Computed values

* elpasolite Cl6Cs2LiY: r²SCAN+rVV10, harmonic r2SCAN+rVV10 maximum phonon frequency ω_max 308 cm^-1, r2SCAN+vdW most imaginary phonon frequency (negative, or 0 if there are no imaginary modes) 0 cm^-1, frequency ω of the softest q = 0 optical phonon (r2SCAN with a dispersion correction, imaginary values given as negative) 53 cm^-1, r2SCAN+vdW frequency of the octahedral tilting mode (imaginary modes shown as negative) 52.6 cm^-1